Computed values

r2SCAN meta-GGA gives Fe3MnGe4 in R3, No. 146 a DOS near EF (about ±0.2 eV) of 0.648 states/eV per atom, a spin polarization around the Fermi energy of -41.18 % and a maximum atom-resolved spin moment of 2.686 μ_B.
DFT (PBEsol) predicts that L12 TiCo3 in Pm-3m (-3% biaxial strain in the (110) plane) (remark: doubtful) has a DOS near EF (about ±0.2 eV) of 1.281 states/eV per atom and an E_strain of 16.88 meV per atom.
optB86b-vdW predicts that Nb4TiC4 in I4/m, No. 87 (uniaxial [110] strain of -1%) has a DOS near EF (about ±0.2 eV) of 0.471 states/eV per atom.
r2SCAN meta-GGA predicts that Cu7Co in P-6m2, No. 187 has a DOS near EF (about ±0.2 eV) of 0.400 states/eV per atom, a spin polarization around the Fermi energy of -17.96 % and a maximum atom-resolved spin moment of 1.753 μ_B.
DFT (PBEsol) predicts that Mg2IrRhZn4 in Amm2 has a DOS near EF (about ±0.2 eV) of 0.323 states/eV per atom.
DFT-LDA predicts that Sb2B3N5 in I-4m2, No. 119 has a DOS near EF (about ±0.2 eV) of 0.151 states/eV per atom.
HSE06 hybrid DFT predicts that ScHf2N in P6_3/mmc, No. 194 has a DOS near EF (about ±0.2 eV) of 0.489 states/eV per atom.
HSE12s gives ZnPt2Sc in Fm-3m, No. 225 a DOS near EF (about ±0.2 eV) of 0.384 states/eV per atom and an average Fermi velocity of 8.951 10⁵ m/s.
DFT (PBEsol) gives Ga6PtCa in P4/mmm, No. 123 a DOS near EF (about ±0.2 eV) of 0.309 states/eV per atom.
vdW-DF gives Pd8TeS in P-4, No. 81 (shear strain of +3% between the [110] and [001] directions) a DOS near EF (about ±0.2 eV) of 0.483 states/eV per atom.
r2SCAN-L predicts that GaBaO3 in Pm-3m, No. 221 has a DOS near EF (about ±0.2 eV) of 1.154 states/eV per atom.
r2SCAN meta-GGA predicts that PtCo4Mn in P2/m, No. 10 (uniaxial [100] strain of +4.5%) has a DOS near EF (about ±0.2 eV) of 0.693 states/eV per atom, a spin polarization around the Fermi energy of -55.00 % and a maximum atom-resolved spin moment of 3.586 μ_B.
DFT (PBEsol) predicts that Ti2CrIr2CuGa2 in P-4m2 has a DOS near EF (about ±0.2 eV) of 0.535 states/eV per atom, a spin polarization around the Fermi energy of -43.88 % and a maximum atom-resolved spin moment of 1.233 μ_B.
BEEF-vdW predicts that Zn3Co2Ti in Cmmm, No. 65 has a DOS near EF (about ±0.2 eV) of 0.773 states/eV per atom, a spin polarization around the Fermi energy of -31.15 % and a maximum atom-resolved spin moment of 0.882 μ_B.
rVV10 gives HfSn2S4Se2 in C2/m, No. 12 (using the Sn2PtS4Se2 cell parameters) a DOS near EF (about ±0.2 eV) of 0.138 states/eV per atom.
DFT-LDA gives Al2Ru3Cr in Cmmm, No. 65 a DOS near EF (about ±0.2 eV) of 0.703 states/eV per atom and a maximum atom-resolved spin moment of 0.000 μ_B.
SCAN+rVV10 gives Sn4InSr in Immm, No. 71 a DOS near EF (about ±0.2 eV) of 0.417 states/eV per atom.
WC gives Co3Nb in Fm-3m, No. 225 (using the NbCu3 cell parameters) a DOS near EF (about ±0.2 eV) of 2.381 states/eV per atom, an average Fermi velocity of 1.419 10⁵ m/s, a spin polarization around the Fermi energy of -61.44 % and a maximum atom-resolved spin moment of 1.661 μ_B.
DFT (PBEsol) gives NbTiHfGe in P4mm, No. 99 a DOS near EF (about ±0.2 eV) of 0.733 states/eV per atom, an average Fermi velocity of 3.454 10⁵ m/s, a modulus of rigidity (Hill average) of 52.96 GPa, a VRH Young's modulus of 141.3 GPa, an elastic stiffness c11 of 186.7 GPa and an elastic stiffness c12 of 133.3 GPa.
r2SCAN+SOC predicts that NiAs-type TiTe has a DOS near EF (about ±0.2 eV) of 0.739 states/eV per atom and an average Fermi velocity of 2.072 10⁵ m/s.
revTPSS gives Al4CoRu3 in I4/mmm, No. 139 ((110)-plane biaxial strain: +1%) a DOS near EF (about ±0.2 eV) of 0.655 states/eV per atom.
DFT (PBEsol) predicts that Mn2Cu3 in I4/mmm (remark: not the ground state) has a DOS near EF (about ±0.2 eV) of 0.632 states/eV per atom, a spin polarization around the Fermi energy of -42.70 % and a maximum atom-resolved spin moment of 3.446 μ_B.
r2SCAN meta-GGA gives Mo4RuNb3 in P4/mmm, No. 123 a DOS near EF (about ±0.2 eV) of 0.873 states/eV per atom, a modulus of rigidity (Hill average) of 74.44 GPa, a VRH Young's modulus of 202.2 GPa, an elastic stiffness c11 of 350.8 GPa, an elastic stiffness c12 of 192.4 GPa and an elastic stiffness c13 of 170.1 GPa.
DFT (PBEsol) predicts that LuPd5Ge2 in Immm has a DOS near EF (about ±0.2 eV) of 0.416 states/eV per atom.
HSE06 hybrid DFT gives Rh3Cd2In in P4/mmm a DOS near EF (about ±0.2 eV) of 0.343 states/eV per atom, a modulus of rigidity (Hill average) of 67.20 GPa, a VRH Young's modulus of 176.2 GPa, an elastic stiffness c11 of 208.9 GPa, an elastic stiffness c12 of 131.4 GPa and an elastic stiffness c13 of 129.6 GPa.
DFT (PBEsol) gives CdGd3Mg2 in Cmmm, No. 65 a DOS near EF (about ±0.2 eV) of 1.152 states/eV per atom, a spin polarization around the Fermi energy of -7.17 % and a maximum atom-resolved spin moment of 6.965 μ_B.
r2SCAN+D3(BJ) predicts that rock-salt HgO has a DOS near EF (about ±0.2 eV) of 0.351 states/eV per atom, an average Fermi velocity of 3.004 10⁵ m/s and a total-energy difference E − E_Pnma of 104.4 meV per atom.
DFT (PBEsol) gives FeIr3 in P63/mmc (remark: not the ground state) a DOS near EF (about ±0.2 eV) of 1.233 states/eV per atom, a spin polarization around the Fermi energy of 43.75 % and a maximum atom-resolved spin moment of 2.349 μ_B.
HLE17 predicts that InPd3Mg4 in P4/mmm, No. 123 (uniaxial [001] strain of -1.2%) has a DOS near EF (about ±0.2 eV) of 0.318 states/eV per atom.
GAM gives rock-salt GeC in Fm-3m, No. 225 a DOS near EF (about ±0.2 eV) of 0.412 states/eV per atom, an average Fermi velocity of 6.751 10⁵ m/s and a total-energy difference E − E_R3m of 1018 meV per atom.
HSE06 hybrid DFT gives SnCuNiPd in Pmmm, No. 47 (shear strain of +2.4% between the [001] and [010] directions) a DOS near EF (about ±0.2 eV) of 0.313 states/eV per atom, an average Fermi velocity of 7.867 10⁵ m/s, an E_strain of 1.899 meV per atom and a tangential stress of 1.751 GPa.
HSE06 hybrid DFT gives A15 PdV3 in Pm-3n, No. 223 a DOS near EF (about ±0.2 eV) of 1.131 states/eV per atom.